First-principles data

## GaAlInB5N8 (Pm)
DFT-r2SCAN results
maximum zone-centre vibrational frequency of the computational cell: 1242 1/cm

## W5Ge4Si6 (P1), Sb substituting for Ge (site 4 of 4), 1 in 8
DFT-PBEsol results
a: 3.263 Å
b-axis length: 6.535 Å
cell length c: 10.33 Å
mean distance between the dopant and its 10 nearest neighbours: 2.728 Å
volume change per atom: 1.778 %

## ScN, (001)-cut slab, thickness ≈ 9 Å, Y substituted for the outermost Sc
DFT-PBE results
IP: 2.2 eV

## (100)-oriented alpha-RbAlF4 surface (P4/mbm), d_slab = 7.8 Å
DFT-PBE results
E_surf: 0.4 J/m²